First-principles data

When single hydrogen atom at an oxygen vacancy site in amorphous In-Sn-Zn oxide, cation ratio In:Sn:Zn = 1:1:1 (mean over sites) is calculated with HISS (remark: a learned potential made the glass; not checked against measurements; some of its traps are shallow in r2SCAN, and may ionise in a larger cell; at some sites another trap is over 1 eV lower), the (−/+) defect level below the bottom of the conduction band is -0.59 eV and the CTL (+1/-1) depth from the CBM, including any downhill hop at each charge is -0.69 eV.

We ran HISS on the point defect Sc(Ti) in anatase (TiO2) (net spin 0 μB at charge +1 and 1 μB at charge 0) (remark: the same atoms are lower as another defect; the spin is unsure; may be a broken-symmetry spin state; the carrier changes its orbital on the way; the host also self-traps holes; from an extrapolated curve; such barriers missed their lab check, and real ones can be far lower) and found that its classical activation energy for hole capture at charge 0, from the CC diagram is 0.02 eV.

When the gas-phase ligand-exchange reaction Ti(CH3)Cl3 + BCl3 → TiCl4 + BCl2CH3 is calculated with ωB97X-D3(BJ), the Ti-Cl distance (new bond, first product) is 2.16 Å, the MBO(Ti–Cl) for the new bond in the first product is 1.20, the net atomic charge of Ti in the first product by Hirshfeld partitioning is 0.42 e, the B-C bond length in the second product (bond formed by the reaction) is 1.56 Å, the second-product Mayer bond order for the newly created B–C bond is 1.21 and the net charge on B in the second product from Hirshfeld population analysis is 0.18 e.

We ran PBEsol on r²SCAN+rVV10 geometries on the 8-formula-unit perovskite CaTiO3 cell containing 2 Nd in place of Ca and 1 vacant Ca site (lowest arrangement found, stress-free, space group Pmm2, pseudocubic axes a ≤ b ≤ c) (remark: not checked against measurements) and found that its average a-axis dynamical effective charge of titanium is 6.45 e, its mean Ti BEC along b is 6.85 e, its mean cc component of the Born effective charge tensor of Ti is 6.03 e, its average a-axis dynamical effective charge of oxygen is -2.98 e, its mean O BEC along b is -3.13 e and its mean cc component of the Born effective charge tensor of O is -2.90 e.

We ran PBEsol on anatase TiO2 with 1 Al for Ti and 1 V for Ti in 16 formula units (lowest arrangement found, stress-free, space group Pm, the ideal anatase cell's axes a ≤ b, single domain at 0 K and fixed strain) (remark: the same calculation in r2SCAN+rVV10 missed its lab check; the cell is polar, so this may be a frozen ferroelectric's response) and found that its mean static dielectric constant ε0 is 50.8, its a-axis static dielectric constant is 68.4, its static dielectric tensor component εbb is 52.0 and its εc(0) is 32.1.

We ran r²SCAN-D4//ωB97X-D3(BJ) on an intermediate formed when PtF6 undergoes gas-phase ligand exchange with SiCl4 to yield PtClF5 and SiCl3F (triplet, whose only reacting bonds are the old Pt-F and the new Si-F) (remark: not checked against measurements; strong spin-orbit coupling is left out) and found that its H − H(separated reactants) at 298 K is -16.5 kJ/mol.

We ran HSE06 on Ag on Al's site in wurtzite AlN (space group P63mc) (charge -1, spin 1/2, about C3v symmetry, nucleus: Al with 4 N at 1.84 to 1.91 Å, 4.97 Å from the atom with the most spin, mean of 3 alike) (remark: the isotropic part lacks core polarization) and found that its smallest-magnitude principal component of A(²⁷Al) is 0.80 MHz, its aluminum-27 A-tensor principal value ranked second by magnitude is 1.29 MHz and its aluminum-27 A-tensor principal value with the largest magnitude is 3.50 MHz.

When the aqueous cleavage of the Si-H bond of Si(OH)3-H by HF with H3O⁺ (3 further explicit waters, etchant at 1 mol/L, its parts already together, associative path) is calculated with DLPNO-CCSD(T)/CBS//B3LYP-D4 plus ωB97M-V/SMD solvation (remark: this method missed its lab check), the relative Gibbs energy of the pre-reactive complex (25 °C, separated reactants as zero) is 26.8 kJ/mol, the G_rel of the Si–F bond-forming, H-transfer transition state TS1 (25 °C, zero at separated reactants) is 67.5 kJ/mol, the free energy ΔG of the reaction intermediate referenced to infinitely separated reactants (adduct, 25 °C) is 52.2 kJ/mol, the Gibbs free energy of TS2 (Si–H bond cleavage with H transfer) relative to the separated reactants at 25 °C is 77.3 kJ/mol and the Gibbs energy ΔG of the post-reactive complex relative to the reactants at infinite separation (25 °C) is -92.5 kJ/mol.

We ran r²SCAN+rVV10 on the etch step *AsH + HF(g) → F (on 1 In) + *AsH-H (HF splitting its H-F bond; once the site has reacted with 1 HF) on clean InAs(110) surface (1.57 nm² cell) (remark: not checked against measurements; a higher saddle may lie on the way; the product is barely a minimum; the saddle covers only a later part of the step; the saddle covers only part of the step) and found that its activation energy of the reverse reaction is 0.03 eV.

We ran r²SCAN+rVV10 on a surface Co atom (bonded to 9 Co, and to Ti of the adsorbate; 0.1 Å below the adsorbate-free surface's top heavy atom) beside the adsorbed product of the step TiCl4 → TiCl3* + Cl* on clean Co(0001) surface (coverage 1.19 per nm²) (remark: the product may have lower forms) and found that its minimum bond distance r_min(Co–Co) is 2.33 Å, its maximum bond distance r_max(Co–Co) is 2.49 Å and its surface–adsorbate Co–Ti bond length is 2.14 Å.

We ran r²SCAN+rVV10 on In on free-standing pristine graphene under +4% biaxial strain (tensile) (remark: this method missed its lab check) and found that its adsorption energy at the most stable site, relative to the isolated atom (positive = bound) is 1.30 eV, its energy at the penetration transition state, referenced to the free atom is 9.15 eV, its energy at the most stable site relative to bulk In is 1.34 eV and its ETS for penetration vs. bulk In is 11.79 eV.

When an unsupported (100) film with a thickness of 1.06 nm, made of TiN (space group Fm-3m, no. 225) (5 atomic layers, with 5.6 F atoms/nm² adsorbed in an ordered layer on the top face, 300 K, current along [011]) is calculated with RPBE on rescaled r²SCAN geometries (remark: not checked against measurements), the width-normalized ballistic conductance at ΔEF = -0.2 eV is 12.8 G₀/nm, the width-normalized ballistic conductance at ΔEF = -0.1 eV is 13.5 G₀/nm, the width-normalized ballistic conductance at ΔEF = +0.1 eV is 16.0 G₀/nm and the width-normalized ballistic conductance at ΔEF = +0.2 eV is 16.5 G₀/nm.

When a Ta adatom on Rh(100) is calculated with r²SCAN+rVV10 (remark: the adatom is metastable, as it's lower once it enters or rearranges the surface; the program warned about an electronic state), the ΔE for adatom–surface atom exchange is -0.721 eV.

We ran r²SCAN molecular dynamics on one impact of a neutral 25 eV Kr atom on monolayer of MoS2 (incident along the normal, on a line that passes 1.44 Å from S at the top and 1.89 Å from S at the top, slab at 0 K, depths below the host's highest atom, negative above it) (remark: one trajectory, not a mean) and found that its depth of the projectile at t = 95 fs is 0.19 Å, its depth of the projectile at t = 167.2 fs is -0.69 Å, its depth of the projectile at t = 186 fs is -1.33 Å, its depth of the projectile at t = 201.9 fs is -1.97 Å and its depth of the projectile at t = 231.7 fs is -3.24 Å.

We ran rev-vdW-DF2//r²SCAN+rVV10 on the reaction NH2(surface) + 1/2 F2(g) → F(surface) + 1/2 N2(g) + H2(g) on NH2-functionalized reconstructed α-cristobalite SiO2(101) after replacing 3.7 NH2 per square nanometre with F (1.63 nm² cell) (remark: not checked against measurements; the surface is metastable, as it has a lower form) and found that its mean energy of reaction for building up this coverage from zero is -2.62 eV.

We ran rev-vdW-DF2 on r²SCAN+rVV10 geometries on the reaction Si-OH + H2S → Si-SH + H2O of one molecule with one Si-OH bond in amorphous SiO2 with one OH group to six Si (modelled as Si36O75H6) (mean over 3 typical bonds) (remark: barely checked against measurements; the glass is a bond-switching model; probably about 0.2 eV too low, to judge by coupled cluster on molecules; at some sites a higher saddle may lie on the way) and found that its ΔE‡ (relative to the separated gas molecule and glass) is 1.35 eV and its E_act with respect to the molecule's most favorable state next to the bond is 1.70 eV.

We ran r²SCAN+rVV10 on anatase TiO2 with 2 Ga for Ti and 1 W for Ti in 16 formula units (lowest arrangement found, stress-free) (remark: this method missed its lab check; these methods wrongly put other TiO2 phases below rutile) and found that its energy relative to rutile is 37.9 meV per formula unit.

When the reaction Hf(NMe2)3* + F* + HNMe2(g) → Hf(NMe2)4* + HF(g) at a top Hf atom (originally bonded to 6 F; already out on the surface, 6.3 Å from its lattice site) on fluorinated m-HfO2(-111) with 18.3 F/nm² (in a rebuilt form of the surface, 1.31 nm² cell) is calculated with HSE06-D3(BJ)//r²SCAN+rVV10 (remark: not checked against measurements; includes a rearrangement of the surface; the surface has many rebuilt forms, and lower ones may exist; the surface is metastable, as it has a lower form), the ΔE of ligand uptake is 0.85 eV.

When an N atom (bonded to N and O) of intact adsorbed N2O on fluorinated (001)-oriented m-HfO2 slab with 7.6 bridge-bonded F atoms per nm² (coverage 0.95 per nm²) is calculated with r²SCAN ΔSCF on r²SCAN+rVV10 geometries (remark: its lab check passed, but had no case like this; one of several forms of this termination; the surface is metastable, as it has a lower form; less sure, as electrons probably drifted into a level that the hole pulls down), the N 1s binding energy (referenced to the vacuum level of the adsorbate-free surface, calibrated to one measured line) is 411.73 eV.

When the R3m phase of InGaZnO4 with antimony impurities occupying 4% of the indium lattice sites (4.9×10²⁰ per cm³) (crystal with Ga and Zn in separate layers, periodic array of neutral dopants, at the undoped r2SCAN lattice, no spin-orbit coupling) is calculated with TASK on r²SCAN geometries (remark: not checked against measurements; the conduction band edge is ill-defined), the energy shift on doping of the lowest component of the split conduction band minimum is -0.959 eV, the Bloch spectral weight of the lowest-lying level of the split CB edge is 24 %, the ΔE of the second-lowest split CBM level (doped minus undoped) is 0.239 eV and the spectral weight of the second-lowest level of the split conduction band edge is 75 %.

When gaseous SnOBr (name: bromooxotin) is calculated with G0W0@ωB97X-D3(BJ)//ωB97X-D3(BJ) (remark: not checked against measurements), the electron binding energy of occupied level 7, numbered downward from the highest with degenerate levels taken together is 12.1 eV, the electron binding energy of occupied level 8, numbered downward from the highest with degenerate levels taken together is 12.3 eV, the electron binding energy of occupied level 9, numbered downward from the highest with degenerate levels taken together is 12.5 eV, the electron binding energy of occupied level 10, numbered downward from the highest with degenerate levels taken together is 14.1 eV, the electron binding energy of occupied level 11, numbered downward from the highest with degenerate levels taken together is 15.5 eV and the electron binding energy of occupied level 12, numbered downward from the highest with degenerate levels taken together is 15.8 eV.

We ran HSE06 on self-trapped holes (a peroxide at charge +2) in amorphous In-Zn oxide (In:Zn = 5:1) (on atoms within a few Å of an O site at the top of the valence band, originally bonded to Zn at 1.94 Å, In at 2.08 Å, In at 2.11 Å, Zn at 2.18 Å, Fermi level at the conduction band minimum, against the perfect film) (remark: a learned potential made the glass; not checked against measurements, and a related check on crystals missed; one site in one model) and found that its defect formation energy, q = +2 is 0.73 eV.

When a V_O–N pair near the Al2SiO5/GaN(0001) heterointerface (0.8 Å into the amorphous Al2SiO5 from interface 1, the Ga face, (0001), of GaN against Al2SiO5) is calculated with HISS (remark: one site in one model; a lower structure may be missing; not checked against measurements), the Eb(N) at constant q = +2 (vs. free N atom, Eb > 0 means bound) is 2.21 eV, the binding energy with respect to free atomic nitrogen (positive if favorable) for a Fermi level at the GaN valence band edge is 2.30 eV and the binding energy with respect to free atomic nitrogen for a mid-gap Fermi level in GaN (positive means favourable) is 3.12 eV.

We ran r²SCAN+rVV10 on the etch step (*GeH)(*Si)2Si(OH) + HF(g) → (*Si)2SiF(OH) + *GeH2 (HF breaking the Si-Ge dimer bond) on Si0.5Ge0.5(100) with Si–Ge heterodimers capped by OH at Si and H at Ge, on alternate sides of the row (at a site where one Si atom starts bonded to O at 1.66, Si at 2.35, Si at 2.37, Ge at 2.47 Å, 1.22 nm² cell) (remark: one random arrangement of the alloy) and found that its d(Si–F) of the new bond in the product is 1.61 Å and its d(Ge–H) of the new bond in the product is 1.52 Å.